Calculated properties

formula; space group; functional; result
AlPt₂Y₂; C2/c; r²SCAN; elastic stiffness constant C46 8.5 GPa
AgCu₃; C2/m; r²SCAN; elastic stiffness constant C46 4.6 GPa
IrO₆PbPd; P3̄1c; r2SCAN shifted to the HSE06 gap; "calculated absorption threshold measured from the band-gap energy 0.15 eV; optical absorption edge at 10 μm⁻¹ (direct transitions only) 1.02 eV; linear absorption coefficient (direct transitions, 589 nm) 38 per μm; ideal solar conversion efficiency of a 0.5 micron thick PV cell without phonon-assisted absorption 16.5 %"
cubic O₃Pm₂; -; r²SCAN; "main component V_zz of the EFG tensor at O 1.27 ×10²¹ V/m²; O-site field-gradient asymmetry parameter 0.76; O quadrupolar coupling constant C_Q (absolute value) 0.788 MHz; highest ν_NQR(O) 0.217 MHz"
Al₂Ga₃Zn₂; Immm; r²SCAN; "position of the reflectivity dip 630 nm; reflectivity at the dip 81 %"
Ga6GeTe10; C2; r2SCAN+rVV10 shifted to the HSE06 gap; "refractive index n (λ → ∞) 3.15; ion-clamped dielectric constant 9.92; index of refraction n for 589 nm light 3.77; optical anisotropy Δn in the long-wavelength limit 0.066; Δn at 589 nm 0.094; optical absorption edge at 1 μm⁻¹ (direct transitions only) 1.71 eV"
GeO₆S₂; P2₁/c; r2SCAN + SOC; "valence-band spin splitting 0.00 meV; VB spin-splitting coefficient α 0.00 eV Å; conduction band spin-splitting energy 0.00 meV; spin-splitting parameter α of the conduction band 0.00 eV Å"
Na(CH₄ON₂)Cl·H₂O; C2; r2SCAN+rVV10; "elastic stiffness constant C44 8.7 GPa; elastic stiffness constant C55 11.6 GPa; elastic stiffness constant C66 6.4 GPa; elastic stiffness constant C15 11.3 GPa; elastic stiffness constant C25 1.3 GPa; elastic stiffness constant C35 3.6 GPa"